First-principles data

KScTi2O6 (Amm2) by HSE06 hybrid DFT => computed band gap 4.0 eV
Ba5MoMn4O15 (barium molybdenum manganese oxide) (Cmmm, No. 65) by r2SCAN meta-GGA => magnetic moment 0.6 μB per atom
As2 Ge2 Te5 (P-3m1, No. 164), under uniaxial strain of +1% in the [11-20] direction by revPBE => computed smallest direct gap 0.279 eV
In5GaS6 (indium gallium sulfide), free-standing 2D crystal, using the In5GaSe6 cell parameters by r2SCAN meta-GGA (remark: doubtful) => electron affinity 4.8 eV
Mo4AlSe8 (molybdenum aluminum selenide) (F-43m, No. 216) by MACE-MPA-0 (machine-learned potential) => shear modulus (Hill average) 36.42 GPa, Young's modulus (Hill average) 95.25 GPa, elastic constant C11 125.8 GPa, elastic constant C12 60.99 GPa, elastic constant C44 39.38 GPa, Poisson's ratio (Hill average) 0.308
C1 N1 Zr4 (P2/c, No. 13) by DFT (PBE) => density of states within about 0.4 eV of the Fermi level 0.564 states/eV per atom
TaNiP (tantalum nickel phosphide) (Pnma, No. 62) by DFT (PBE) => largest spin moment on one atom 0.000 μB
GaSc3N4 (Pmmm) by DFT (PBEsol) (remark: doubtful) => lowest optical phonon at the zone centre (negative if imaginary) 92.88 cm⁻¹
CdSnO2 (cadmium tin oxide) (P4mm, No. 99) by mBJ => electron effective mass 0.46 electron masses
GaAlP2 (gallium aluminum phosphide) (P-4m2, No. 115) by GFN1-xTB (tight binding) => volume 22 Å³ per atom
MgZn4Se3Te2 (R3m) by DFT (PBEsol) => electron effective mass 0.11 electron masses
Mg3 O8 Si2 Zn1 (Pmc21, No. 26) by DFT (PBEsol) (remark: doubtful) => hole mass (harmonic mean over directions) 9.232 m_e